DFT results

1. amorphous InGaZnO4 (cooled at 3 K/ps), O atom (of a hydroxyl; neighbours Zn at 1.96 Å (which has 4 O), In at 2.17 Å (6 O); H at 0.983 Å; 0.98 Å from the defect) at interstitial H (charge +1; as a hydroxyl; nearest metals Zn at 2.3 Å, Ga at 2.4 Å, In at 2.5 Å, In at 2.8 Å and Zn at 3.0 Å): LAK with a full core hole on r2SCAN geometries (remark: such values missed their lab check; a learned potential made the glass; includes a lasting rearrangement of the glass) E_onset(with defect) − E_onset(without defect) for the same atom's O K-edge absorption 1.55 eV, O K-edge absorption centroid shift relative to the same atom without the defect 0.58 eV
2. In-Ga-Zn oxide (amorphous, 4:2:3 metal atomic ratio), O atom (of a hydroxyl; neighbours In at 2.22 Å (which has 6 O), In at 2.29 Å (6 O), In at 2.36 Å (7 O); H at 0.971 Å; 0.97 Å from the defect) at interstitial H (charge +1; as a hydroxyl; nearest metals In at 2.7 Å, Ga at 2.7 Å, In at 2.8 Å, In at 2.8 Å and Ga at 3.2 Å): r2SCAN with a full core hole (remark: such values missed their lab check; a learned potential made the glass) E_onset(with defect) − E_onset(without defect) for the same atom's O K-edge absorption 2.13 eV, O K-edge absorption centroid shift relative to the same atom without the defect 0.93 eV